harmonic transition-state theory on RPBE//rev-vdW-DF2 run on reaction IrCl* → Ir* + Cl* on Al/Ir-terminated IrAl(110) precovered with 6.8 Al(CH3) per nm², 1.02 nm² cell (remark: the layer rearranges into a higher form than its reference, and a lower one may exist; an adsorbed state may be short-lived; only an estimate, as no saddle converged) finished: log10(k_rev/s⁻¹) at 300 °C, per site at unit coverages = 13.1
harmonic transition-state theory on rev-vdW-DF2 run on surface reaction Si₂H₆* → SiH₃SiH₂* + H* over CoSi(100) (Co/Si termination) at an iPr-amd coverage of 1.3 per nm², 1.56 nm² cell, iPr-amd: N,N'-diisopropylacetamidinate (remark: this method missed its lab check on clean surfaces' barriers) finished: log10(k_rev/s⁻¹) at 300 °C, per site at unit coverages = 3.7, base-10 logarithm of the reaction probability per incident gas molecule at 300 °C, if not blocked by the layer = 0.0
harmonic transition-state theory on RPBE//rev-vdW-DF2 run on H loss from Ta(CH₃)₂(NH₃)Cl₂* to give Ta(CH₃)₂(NH₂)Cl₂* and H* on the N-terminated (101̄1) facet of epsilon-TaN (remark: a bond is so stretched that an adsorbate may be little more than its pieces; further bonds break past the saddle) finished: log10(k_rev/s⁻¹) at 300 °C, per site at unit coverages = -1.5
harmonic transition-state theory on rev-vdW-DF2 run on reaction Al(CH3)2(Cp)* → Al(CH3)2* + (Cp)* on Al-terminated NiAl(100) (remark: this method missed its lab check on barriers; no saddle was found on the path) finished: log10(k_rev/s⁻¹) at 300 °C, per site at unit coverages = 6.8, log₁₀ of the surface reaction probability per collision from the gas phase at 300 °C = 0.0